rhombohedral Bi2 Ge1 Te4 [R$\bar{3}$m, no. 166], Mo atom occupying a Bi lattice site (Mo$_{Bi}$), 1 out of 8
functional: r²SCAN+rVV10
cell length a: 4.313 angstrom
lattice constant c: 41.75 angstrom
average distance from the impurity site to the 6 nearest atoms: 2.868 angstrom
change in cell volume per atom: -1.533 %

cubic Rh3 Ti1 [Pm$\bar{3}$m, no. 221], Al atom occupying a Ti lattice site (Al$_{Ti}$), 1 out of 8
functional: r²SCAN
cell length a: 3.818 angstrom
average distance from the impurity site to the 12 nearest atoms: 2.692 angstrom
change in cell volume per atom: -0.222 %

monoclinic Li1 P1 [P2$_1$/c, no. 14], Mg atom occupying a Li lattice site (Mg$_{Li}$) (9-fold site), 1 out of 32
functional: r²SCAN
cell length a: 5.609 angstrom
lattice constant b: 4.959 angstrom
lattice constant c: 10.22 angstrom
average distance from the impurity site to the 9 nearest atoms: 2.805 angstrom
change in cell volume per atom: 0.180 %

PtAgF4 [Fmmm]
functional: GGA-PBEsol
cell length a: 8.001 angstrom
lattice constant b: 8.005 angstrom
lattice constant c: 10.54 angstrom

hexagonal In1 N3 Zr4 [P6$_3$/mmc, no. 194]
functional: r²SCAN
cell length a: 3.261 angstrom
lattice constant c: 25.57 angstrom

HfTiB4 [I-4m2], Ag substituting for Ti, 1 in 9
functional: r²SCAN
cell length a: 3.221 angstrom
lattice constant c: 10.76 angstrom
average distance from the impurity site to the 12 nearest atoms: 2.483 angstrom
change in cell volume per atom: 1.124 %

MnGeN2 [Pna21], Al substituting for Ge, 1 in 8
functional: r²SCAN
cell length a: 5.471 angstrom
lattice constant b: 6.615 angstrom
lattice constant c: 5.182 angstrom
average distance from the impurity site to the 4 nearest atoms: 1.877 angstrom
change in cell volume per atom: -0.967 %

tetragonal Fe$_2$B
functional: r²SCAN
cell length a: 5.091 angstrom
lattice constant c: 4.234 angstrom
experimental value: a = 5.1 Å (tetragonal)